First-principles data

Li3Bi2PS6 [P-3m1] by GGA-PBE → theoretical density 4.591 g/cm^3, average nearest-neighbor distance ⟨d_NN⟩ 2.675 angstrom, cell length a 3.840 angstrom, lattice constant c 18.75 angstrom, ⟨d⟩ from the Li site to its 6 NNs 2.696 angstrom
MoSi3C4 [P3m1] by r²SCAN+rVV10 → theoretical E_gap 0.00 eV
TiWN [Cm] by PET-OMAD-S (machine-learned potential) → volume per atom 11.9 Å3/atom
CoNbSi2 [Pmmm] by GGA-PBE → softest optical mode frequency at q = 0 (negative if unstable) -150.7 cm⁻¹